Calculated properties

| compound | space group | system | method | largest local magnetic moment (spin contribution) [μ_B] | observed |
|---|---|---|---|---|---|
| ZnFe₂O₄ | No. 141 | on the lattice of CdFe2O4 | PBE0 | 4.227 | unstrained ZnFe2O4 (spinel, Fd-3m): ordered moment 4 μB (for Fe, extrapolated to 0 K) |
| Hf₂VN₃ | No. 11 | spins ferromagnetic | HSEsol | 2.138 | - |